Calculated properties

compound & symmetry & system & functional & result \\
\hline
ScInAl2N4 & P-42m, No. 111 & - & DFT (PBEsol) & lowest optical phonon at the zone centre (negative if imaginary) 167.1 cm⁻¹; mean electronic relative permittivity 6.010; long-wavelength refractive index (mean over directions) 2.452; birefringence (extraordinary less ordinary index) 0.061 \\
PbGe3 & P3m1, No. 156 & - & SevenNet-l3i5 (machine-learned potential) & lowest optical phonon at the zone centre (negative if imaginary) 40.37 cm⁻¹ \\
Al4PAs3 & Pmm2 & +3% biaxial strain in the (001) plane, other dimensions held & DFT (PBEsol) & lowest optical phonon at the zone centre (negative if imaginary) 89.64 cm⁻¹ \\
YSc2InN4 & I-4m2, No. 119 & under biaxial strain of +0.75% in the (001) plane & DFT (PBEsol) & lowest optical phonon at the zone centre (negative if imaginary) 122.3 cm⁻¹ \\